DFT results

PET-OMat-S (machine-learned potential) run on Y2PtP (Amm2) (remark: without LO-TO splitting) finished: top optical phonon = 229 cm⁻¹
GGA-PBEsol run on NbMo (Imma) (remark: without LO-TO splitting) finished: top optical phonon = 256 cm⁻¹
r²SCAN run on Ni4Ag4Ge (I4/mmm) (remark: without LO-TO splitting) finished: top optical phonon = 222 cm⁻¹
r2SCAN+D3(BJ) run on NaO2Cl (C2/c), +0.5% strain applied along the [001] axis (remark: without LO-TO splitting) finished: top optical phonon = 844 cm⁻¹
r²SCAN run on ZnInGaS4 (I-4), at the lattice parameters of ZnInGaSe4 (remark: without LO-TO splitting) finished: top optical phonon = 311 cm⁻¹
GGA-PBEsol run on Ba2LaNbO6 (I4/m), -0.8% strain applied along the [100] axis (remark: without LO-TO splitting) finished: top optical phonon = 760 cm⁻¹
HSE run on Sn7C (Pmm2), +1.5% strain applied along the [001] axis (remark: without LO-TO splitting) finished: top optical phonon = 518 cm⁻¹
GGA-PBEsol run on LiVN2 (I-42d) (remark: without LO-TO splitting) finished: top optical phonon = 905 cm⁻¹
GGA-PBEsol run on ordered BeCd0.5Zn0.5Te2 (I-4) (remark: without LO-TO splitting) finished: top optical phonon = 474 cm⁻¹
PET-OMat-S (machine-learned potential) run on ordered In0.25Al0.75P0.5Sb0.5 (P-4m2) (remark: without LO-TO splitting) finished: top optical phonon = 373 cm⁻¹
HSE run on W5Ag (Cmmm), -1% (001) biaxial strain (remark: without LO-TO splitting) finished: top optical phonon = 211 cm⁻¹
GGA-PBEsol run on cubic cesium tantalate (remark: without LO-TO splitting) finished: top optical phonon = 422 cm⁻¹
PET-OMat-S (machine-learned potential) run on SnSe2 (I-42d), -1.5% uniaxial strain along [110] (remark: without LO-TO splitting) finished: top optical phonon = 231 cm⁻¹
r²SCAN run on TaV2MoS6 (R3), under an applied pressure of 5 GPa (remark: without LO-TO splitting) finished: top optical phonon = 468 cm⁻¹
rVV10 run on LaLu2F3At6 (Cm) (remark: without LO-TO splitting) finished: top optical phonon = 266 cm⁻¹
SevenNet-0+D3(BJ) (machine-learned potential) run on C2BrNO (P-1) (remark: doubtful: it relaxed to a cell whose proportions differ from the given one's by over 8%; without LO-TO splitting) finished: top optical phonon = 2245 cm⁻¹